Calculated properties

At the HISS level, Ga2ScYO4Se2 in I4mm, #107 (remark: doubtful: it includes the strain energy of another functional's geometry) shows an energy of mixing from YGaO2Se and ScGaO2Se in the P4mm structure of -1.140 meV/atom.